formula; symmetry; method; result
AuRb2F5; P4/mmm; r2SCAN; mn* parallel to the (001) plane 1.7 m0
NaRb3Cs4F8; R-3m; r2SCAN; "mn* parallel to the (001) plane 0.44 m0; conduction-band effective mass along c 0.51 m0"